Calculated properties

crystal & symmetry & system & theory & remark & result & experimental value \\
\hline
cubic Al & Fm-3m & - & RPBE & - & elastic stiffness constant C44 34.95 GPa; polycrystalline Poisson's ratio ν (Hill average) 0.320; longitudinal acoustic velocity (polycrystalline average) 6.658 km/s; vt (polycrystal) 3.426 km/s; θD from the mean sound velocity 445.8 K & C44 28.53 GPa (single crystal, 298 K), Poisson's ratio 0.345 (isotropic), longitudinal speed of sound 6350 m/s (ultrasonic), transverse speed of sound 3109 m/s (polycrystal), Debye temperature 390 K (fcc, calorimetric, approximate) \\
tetragonal Cd1 Co1 O2 & P-4m2 & - & DFT-PBEsol & not the ground state & compression modulus 126 GPa & - \\
PbSnS3 & R3m & - & DFT-PBE & - & theoretical band gap 0.26 eV & PbSnS3 (orthorhombic, Pnma): band gap 1.05 eV \\
cubic Cu2 Hg1 Zr1 & Fm-3m & - & DFT-PBE & - & compression modulus 122 GPa & - \\
hexagonal Al1 B5 N3 P3 & P-6m2 & - & rev-vdW-DF2 & - & unit cell dimension a 3.013 angstrom; c 19.69 angstrom; D_calc 2.317 g cm⁻³; mean NN distance 1.743 angstrom & - \\
monoclinic Ag1 Al2 Cu1 & P2/m & (001) plane strained biaxially by -2.4% & DFT-PBE & - & cell volume per atom 15.3 Å^3/atom & - \\
triclinic As1 Cd4 Cl2 P1 & P1 & - & PET-OMat-S+D3(BJ) (machine-learned potential) & - & enthalpy of formation -0.43 eV per atom & - \\
NaYF4 & R-3m & +1.5% uniaxial strain along [0001] & DFT-HSE06 & - & theoretical Eg^dir 8.809 eV & - \\
orthorhombic Ba1 Ge1 & Cmcm & -2% [001] uniaxial strain & DFT-PBE & doubtful & mean Fermi speed 2.942 10⁵ m/s & - \\
tetragonal Ca1 O2 & I4/mmm & fixed SrO2 cell & DFT-r2SCAN & - & mean NN distance 1.870 angstrom; average distance from the Ca site to its 10 nearest neighbors 2.613 angstrom & - \\
orthorhombic Ga1 Sb1 Ti1 & Fdd2 & (010) plane strained biaxially by +2.4% & DFT-PBEsol & - & unit cell dimension a 5.382 angstrom; unit-cell parameter b 9.110 angstrom; c 9.114 angstrom; D_calc 7.115 g cm⁻³; mean NN distance 2.725 angstrom; smallest first-neighbour distance of titanium 2.712 angstrom & - \\
rhombohedral Ca1 Ge2 & R-3m & fixed CaSi2 cell & DFT-PBEsol & - & mean NN distance 2.625 angstrom; average distance from the Ge site to its 3 nearest neighbors 2.475 angstrom & - \\
tetragonal Ba2 O6 Pb1 Zr1 & P4/mmm & - & DFT-PBE & doubtful: the gap is so narrow that the bands may be inverted & hole effective mass (harmonic mean over directions) 1.547 m_e & - \\
monoclinic Hf3 Se5 Te3 Zr1 & Pm & - & r2SCAN+rVV10 & - & theoretical band gap 0.00 eV & - \\
CrTiN2 & P4/mmm & - & DFT (LDA) & - & DOS near EF (about ±0.2 eV) 0.495 states/eV per atom; mean Fermi speed 4.185 10⁵ m/s; DOS spin polarization near EF 17.16 %; largest atomic spin magnetic moment 2.172 μB & - \\
orthorhombic Hf1 O6 Si2 & C222 & at 3 GPa & DFT-PBEsol & - & unit cell dimension a 5.142 angstrom; unit-cell parameter b 9.701 angstrom; D_calc 3.703 g cm⁻³; mean NN distance 1.647 angstrom & - \\